Calculated properties

According to GFN1-xTB (tight binding), SiGe (P6̄m2, #187) has an energy relative to zinc blende of 6.51 meV atom⁻¹.